Simulation summary

Within optB88-vdW//rev-vdW-DF2, the step TiCl4* + SiI3* → TiCl3* + SiClI3* on the Si-terminated (021) facet of C49-TiSi2 (axes a < c < b) (remark: this method puts whole depositions too far uphill; the surface itself rearranges; an adsorbate has partly split) is found to have a reaction energy with each species adsorbed separately of 0.18 eV.
A defect pair of Mg incorporated on the Al sublattice and Zr incorporated on the Al sublattice in wurtzite aluminium nitride (charge +1, spin 1/2, about Cs symmetry, nucleus: N with 4 Al at 1.89 Å, 2.89 Å from the atom with the most spin, mean of 2 alike) was studied in HSE06, where its ¹⁴N HFC principal value Aii (lowest in magnitude) equals -0.74 MHz, its principal component of A(¹⁴N) with the second-largest magnitude equals -0.77 MHz, its A(¹⁴N) principal value (largest in magnitude) equals 9.50 MHz and its core-polarization correction to the ¹⁴N Fermi-contact hyperfine coupling equals -3.30 MHz.
An O atom (bonded to 1 In and 2 Ga; 2.30 Å from the defect) at interstitial H (charge -1; as a hydroxyl; nearest metals Zn at 2.4 Å, Zn at 2.5 Å, Ga at 2.9 Å, Ga at 3.2 Å and In at 3.3 Å) in amorphous In-Ga-Zn-O (In:Ga:Zn = 3:1:2) was studied in LAK on r²SCAN geometries (remark: such values missed their lab check; a learned potential made the glass; it may ionize in a larger cell; metals trap two of the electrons, and in HSE06 such forms are almost never as stable as charge +1; includes a lasting rearrangement of the glass), where its C_Q (e²qQ/h) of ¹⁷O equals 4.15 MHz.
the gas-phase ion-pair formation e⁻ + PMe2(NEtMe) → PMe2⁻ + NEtMe⁺ (rearranged) + e⁻ was studied in ωB97M-V//ωB97X-D3(BJ) (remark: not checked against measurements), where its thermochemical threshold at 0 K equals 7.56 eV.
Within PBEsol ΔSCF on r²SCAN+rVV10 geometries, a surface Al atom (bonded to 9 Al, and to Al of the adsorbate; level with the adsorbate-free surface's top heavy atom; one of 3 alike) beside the adsorbed product of the step AlMe2* → AlMe* + Me* (earlier: AlMe3 monomer dissociates at its bond to Me) on clean Al(111) (0.91 nm⁻² coverage) (remark: its lab check passed, but had no case like this; the product may have lower forms) is found to have an Al 2p3/2 BE (vs. EF, one-point calibration to experiment) of 72.50 eV and an Al 2p3/2 binding energy shift relative to the substrate peak of -0.14 eV.
the aqueous cleavage of the Sn-O bond of Sn(OH)3-OIn(OH)2(H2O) (a cluster model of an oxide of In, Ga, Zn or Sn, such as IGZO or ITO) by H2O2 (keeping its O-O bond) (3 additional explicit water molecules, 1 M etchant, pathway in which the metal first binds the incoming group) was studied in ωB97M-V/SMD//B3LYP-D4 (remark: this method missed its lab check; the metal has fewer neighbors than in many solids, so may react far more easily than its film; the metal may hold too few waters; ωB97M-V's barriers on metals are below measured ones; forms with a further bridge, which can be much lower, were left out), where its gas-phase electronic contribution to the activation free energy at 25 °C equals 0.4 kJ/mol, its continuum solvation contribution to ΔG‡ at 25 °C equals 48.5 kJ/mol, its zero-point energy contribution to the Gibbs free energy of activation at 25 °C equals 1.7 kJ/mol, its ΔH_therm contribution to ΔG‡(25 °C) equals -3.6 kJ/mol and its entropic contribution (−TΔS‡) to the Gibbs free energy of activation at 25 °C equals 6.8 kJ/mol.
acetic acid adsorbed on bare β-Si3N4(10-10) (molecular adsorbate, areal density 0.76 nm⁻²) was studied in ωB97M-V//r²SCAN+rVV10 (remark: not checked against measurements; at best metastable, as a reacted form is lower in r2SCAN+rVV10; a bond of the surface opens), where its adsorption energy E_ads (negative = exothermic) equals -2.89 eV.
Within HISS, a defect pair of Zr incorporated on the Ga sublattice and a missing O atom in β-gallium sesquioxide (on the 6-fold O-coordinated Ga site (mean Ga–O 2.00 Å) and the 4-fold Ga-coordinated O site (mean O–Ga 2.01 Å), magnetic moment 1 μB in the +2 charge state and 0 μB in the +1 state, metastable configuration for charges +2 and +1) (remark: one charge is never the lowest (negative U); the pair isn't bound at some charges; such values missed their lab check) is found to have a vertical emission energy for radiative capture of an electron by the defect in charge state +2 of 1.02 eV and a vertical defect-to-conduction-band transition energy, initial charge +1 of 3.71 eV.
Within HSE06 on r²SCAN+rVV10 geometries, Pca2₁ Hf0.5Zr0.5O2 with La on 12.5% and Mo on 6.25% of the cation sites (zero pressure, single Hf13Zr13La4Mo2O64 SQS realization, uniform (no nucleation or domain walls) switching through the tetragonal phase) (remark: not checked against measurements; probably an upper bound) is found to have a polarization switching barrier of 5.0 meV per formula unit.
Within r²SCAN+rVV10, the reaction CoCp(CO)2 → Co(C5H5)(CO)* + CO* (dissociative adsorption) on clean Cu(110) (A = 1.08 nm² per surface cell) is found to have a ZPE correction to the reaction energy, separated reactants → product of -0.08 eV.
Within PBEsol ΔSCF on r²SCAN+rVV10 geometries, a C atom (bonded to 3 H and Al) of intact adsorbed AlMe2(OiPr) on bare W(110) (coverage 0.88 per nm²) (remark: not checked against measurements; at best metastable, as a reacted form is lower) is found to have a C 1s core-level shift vs. C bonded to 3 H and Al in gaseous AlMe2(OiPr) (adsorbate-free surface work function added) of -1.25 eV.
Within HSE06, the tetragonal polymorph of Hf0.5Zr0.5O2 (P42/nmc) with 6.25% of its cation sites taken by Al and 6.25% by P (no applied stress, one SQS realization with cell contents Hf14Zr14Al2P2O64) (remark: not checked against measurements; the tetragonal cell is distorted, and is tetragonal only on average) is found to have a calculated bandgap (counting any defect levels) of 5.83 eV.
C on Si's site next to interstitial H in zinc-blende SiGe (F-43m) (an ordered alloy, charge 0, C3v symmetry, local vibrational mode: the highest of 4, mainly a stretch of C-H) was studied in r²SCAN, where its ω_harm equals 2713 1/cm, its vibrational wavenumber in the harmonic approximation using a cell with 64 sites and a single k point equals 2711 1/cm, its harmonic LVM frequency ω after D-for-H substitution at the defect equals 1992 1/cm and its vibrational frequency in the harmonic approximation with the defect's C labelled as ¹³C rather than ¹²C equals 2705 1/cm.
Within RPBE//rev-vdW-DF2, WOF4 on Si-terminated tetragonal WSi2(112) in the presence of preadsorbed tungsten (18.5 × 10¹⁴ atoms/cm²) (in-plane cell area 1.24 nm²) (remark: the same calculation in rev-vdW-DF2 missed its lab check on clean surfaces; an adsorbed state may be short-lived; it may split as it lands; the layer is metastable; it binds differently on the clean surface) is found to have a change in adsorption energy relative to the clean surface (positive = weaker binding) of -4.13 eV.
Within transition-state theory with Eckart tunneling on PBE0-D3(BJ)//ωB97X-D3(BJ), the protolytic elimination of CH3OH from SiI2(OCH3)2 + HI to form SiI3OCH3 in the gas phase (remark: the same calculation in ωB97M-V missed its lab check on rates) is found to have a log₁₀ of the second-order rate constant (cm³ molecule⁻¹ s⁻¹) in the infinite-pressure limit at 100 °C of -24.9, a log₁₀ of the second-order rate constant (cm³ molecule⁻¹ s⁻¹) in the infinite-pressure limit at 200 °C of -22.6, a log₁₀ of the second-order rate constant (cm³ molecule⁻¹ s⁻¹) in the infinite-pressure limit at 300 °C of -21.1 and a log₁₀ of the second-order rate constant (cm³ molecule⁻¹ s⁻¹) in the infinite-pressure limit at 400 °C of -20.0.
Within PBEsol ΔSCF on r²SCAN+rVV10 geometries, an S atom (in a molecule with no bond to the surface; bonded to 2 C) of intact adsorbed thiophene on amorphous HfO2 bearing 6.7 OH groups per square nanometer (0.84 nm⁻² coverage) (remark: not checked against measurements; one small patch, and a learned potential made the glass) is found to have a core-level S 2p3/2 binding-energy shift (relative to S bonded to 2 C in gaseous thiophene) of -1.06 eV.
The P interstitial in Pt (platinum) (Fm-3m, cubic) (energetically preferred site, P with 6 neighboring Pt) was studied in r²SCAN (remark: run without spin, though r2SCAN would give the crystal moments), where its lowest of the three local vibrational mode energies of P (host atoms fixed) equals 54 meV, its P LVM energy (middle of 3 modes, fixed host) equals 54 meV and its highest P vibrational frequency ħω in the rigid-lattice approximation equals 54 meV.
Within harmonic transition-state theory on r²SCAN+rVV10//rev-vdW-DF2, the reaction CH3CH2I* → C2H5* + I* on Ru(0001) precovered with 2.9 tmm per nm² (1.02 nm² cell, tmm: trimethylenemethane) (remark: the same calculation in rev-vdW-DF2 missed its lab check on clean surfaces' barriers) is found to have a log10(k1/s⁻¹), forward step, T = 200 °C of 4.7, a log10(k1/s⁻¹), forward step, T = 300 °C of 5.9, a log10(k1/s⁻¹), forward step, T = 400 °C of 6.8, a log10 of the site-normalized backward rate constant in s⁻¹ at unit coverages, 300 °C of -10.7 and a log10 of the unblocked reaction probability per gas-surface encounter at 300 °C (no blocking by the layer) of -7.1.
the aqueous cleavage of the Si-H bond of SiH3-H by HF2⁻ with NH4⁺ (3 further explicit waters, etchant at 1 mol/L, its parts already together, associative path) was studied in PBE0-D3(BJ)/SMD//B3LYP-D4 (remark: this method missed its lab check; the change with temperature is unreliable), where its log10 of the Eyring rate constant per bond (s⁻¹) at 80 °C and 1 M preassociated etchant equals 1.7.
C bound to the N vacancy in Ta5N6 (P63/mcm, hexagonal) (C coordinated by 5 Ta and 1 N, vacancy formation energy included, C referenced to diamond and removed N to elemental N) was studied in PBEsol on rescaled r²SCAN geometries (remark: not checked against measurements; the real crystal is probably full of vacancies, unlike this ideal one), where its solution energy E_sol excluding zero-point energy equals 1.32 eV.
The reaction Si3H8(g) + H* → SiH3* + Si2H6(g) (exchange with a surface group; the molecule's Si atom gives one of its own H atoms to the leaving group, and takes the surface's) at a surface Si atom on hydrogen-terminated Si(110) surface (A = 1.25 nm² per surface cell) was studied in HSE06-D3(BJ)//r²SCAN+rVV10 (remark: not checked against measurements), where its forward barrier, highest climb from a minimum to a saddle point equals 1.82 eV and its Ea,rev (largest minimum-to-saddle rise) equals 1.86 eV.
An O atom (neighbours Zn at 1.92 Å (which has 4 O), Zn at 1.97 Å (4 O), Zn at 2.13 Å (4 O), In at 2.17 Å (6 O)) in amorphous InGaZnO4 of low density (5.24 g/cm³) (defect-free, quenched sample 5, 1 eV broadening, energy scale calibrated to ZnO's measured peak) was studied in LAK with a full core hole on r²SCAN geometries (remark: such values missed their lab check; a learned potential made the glass), where its O K-edge absorption threshold (taken at a cross-section of 0.25 Mb) equals 531.96 eV, its E_centroid (O K-edge XAS, 528–548 eV) equals 538.42 eV, its position of the 1st of 2 absorption peaks at the O K edge equals 534.5 eV and its O K-edge XAS peak position (peak 2 of 2) equals 540.6 eV.
Within LDA on r²SCAN+rVV10 geometries, the short-circuited Pt/o-Hf0.5Zr0.5O2/Pt heterostructure (polar Pca2_1 phase, all layers (111)-oriented) (6 cation planes thick, ordered alloy, fcc Pt strained to fit the film, abrupt single-domain model, polarization counted from cubic fluorite, with La in place of all the outermost cations and 1/2 O removed for each outermost cation at its top interface, polarized away from the top interface) (remark: not checked against measurements; an electrode reconstructed in the reference capacitor) is found to have a shift in the top-electrode electron injection barrier, referenced to the stoichiometric interface of 0.91 eV.
A defect pair of Ga incorporated on the Al sublattice and Y incorporated on the Al sublattice in corundum (aluminum(III) oxide) (charge +1, spin 1/2, about C1 symmetry, nucleus: Y with 8 O at 2.07 to 3.07 Å, part of the defect, 4.24 Å from the atom with the most spin) was studied in PBEsol on HSE06 geometries (remark: the isotropic part lacks core polarization), where its isotropic part of the ⁸⁹Y hyperfine tensor equals -2.67 MHz and its anisotropic ⁸⁹Y hyperfine parameter b (A∥ = a + 2b) equals -3.38 MHz.
Within HSE06 ΔSCF on r²SCAN geometries, an In atom (neighbours O at 2.02, 2.08, 2.13, 2.14 and 2.27 Å; nearest metal Zn at 3.02 Å; 1.92 Å from the defect) at an O vacancy (charge +2; the missing O was bonded to 3 In; nearest metals In at 1.9 Å, In at 2.1 Å, In at 3.0 Å, In at 3.6 Å and In at 3.7 Å) in amorphous In-Zn oxide (In:Zn = 5:1) (remark: not checked against measurements; a learned potential made the glass; includes a lasting rearrangement of the glass; without the cell's charged background, about 0.2 eV higher per unit of positive charge) is found to have a core-electron binding energy shift ΔCEBE of In 3d from the In mean in the defect-free film of -0.10 eV.
A surface Ta atom (bonded to 10 Ta, and to 2 C of the adsorbate; 0.1 Å above the adsorbate-free surface's top heavy atom) beside reacted GaMe3 (split into CH3Ga (on Ta) and 2 × CH3 (on Ta)) on bare Ta(110) (coverage 0.81 per nm²) was studied in r²SCAN+rVV10 (remark: other products may be lower), where its shortest Ta–Ta bond equals 2.81 angstrom, its upper end of the Ta–Ta bond-length range equals 3.31 angstrom and its Ta–C(ads) bond length equals 2.45 angstrom.
Within r²SCAN, a Zn atom (bonded to 4 O; 3.69 Å from the defect) at an O vacancy (charge +2; the missing O was bonded to 4 Zn; nearest metals Zn at 2.1 Å, Zn at 2.6 Å, Zn at 2.7 Å, Zn at 2.8 Å and Zn at 3.4 Å) in a-GaZnO (Ga:Zn = 1:5) (remark: not checked against measurements; a learned potential made the glass; without the cell's charged background, about 0.2 eV higher per unit of positive charge; with the core hole its sign may differ) is found to have an initial-state contribution to the Zn 1s binding energy shift from the average over Zn atoms in the defect-free film of 0.18 eV and an initial-state Zn 1s core-level binding energy shift relative to the same atom in the defect-free structure of 0.12 eV.
Within r²SCAN, C incorporated on the O sublattice in baddeleyite (zirconium(IV) oxide) (O site with Zr coordination number 3 and average bond distance 2.09 Å, supercell moment 1 μB for charge +5, 0 μB for charge +4, metastable atomic arrangement for charge +5) (remark: it has rearranged away from the named sites; one charge is never the lowest (negative U); such values missed their lab check) is found to have an effective mode energy in charge state +5, one-dimensional +5/+4 configuration coordinate of 79 meV, a Franck–Condon shift dFC in charge state +4, from the geometry of charge state +5 of 1.75 eV, an electron–phonon coupling strength (Huang–Rhys factor) in charge state +4, from the geometry of charge state +5 of 37, an effective mode energy in charge state +4, one-dimensional +5/+4 configuration coordinate of 43 meV and a luminescence band width at 0 K for capture of an electron by the defect with charge +5 of 0.45 eV.
Within r²SCAN, an In atom (bonded to 4 O at 2.03 to 2.11 Å) in amorphous In2O3 (defect-free, quenched sample 7) (remark: such values missed their lab check, which had only other elements; a learned potential made the glass) is found to have a C_Q(¹¹⁵In) of -280 MHz and an electric-field-gradient (EFG) asymmetry η of 0.79.
Within ωB97X-D3(BJ), the protolytic elimination of HBr from TaBr5 + CH3CH2OH to form Ta(CH3CH2O)Br4 in the gas phase is found to have a bond length r(Ta–Br) (reactant 1, reacting bond) of 2.46 angstrom, a Ta–Br Mayer bond order in the first reactant (reacting bond) of 1.15, a Hirshfeld stockholder charge of the first reactant's tantalum atom of 0.48 e, a d(H–O) of the reacting bond in the second reactant of 0.96 angstrom and a H-O Mayer BO (reacting bond, reactant 2) of 0.98.
Vanadium incorporated on the Ta sublattice in Ta2N (tantalum heminitride) (P-31m, trigonal) was studied in optB86b-vdW on r²SCAN geometries (remark: not checked against measurements), where its solution energy of V relative to bulk V and bulk Ta equals 0.21 eV.
Within HSE06, substitutional nitrogen (N_O) near the interface in an amorphous Al2O3-on-InGaZnO4 stack, both layers amorphous (layer: amorphous InGaZnO4, distance from interface 2: 6.6 Å, bonded atoms: 2 Ga + 1 In + 1 Zn) (remark: one site in one model; includes a wider rearrangement of the stack; not converged with the cell's size; an unsure charge correction; this method missed its lab check) is found to have a disproportionation energy U_eff for 2 D^q → D^(q+1) + D^(q−1), q = +4 of 0.39 eV.